amorphous 65.6ZnO–31.8SnO2–2.6Ga2O3 (mol%) by r2SCAN with HSE06's shift (remark: a learned potential made the glass) → n at 633 nm 2.078
amorphous 31In2O3–36.6SnO2–22.5ZnO–9.9Al2O3 (mol%) by r2SCAN with HSE06's shift (remark: a learned potential made the glass) → n at 633 nm 2.022
amorphous 43.7SnO2–41.4ZnO–14.9Ga2O3 (mol%) by r2SCAN with HSE06's shift (remark: a learned potential made the glass) → n at 633 nm 2.021
amorphous Si74N17O9 at 2.383 g/cm³ by r2SCAN with HSE06's shift (remark: a learned potential made the glass; this method failed a lab check: refractive index) → n at 633 nm 3.537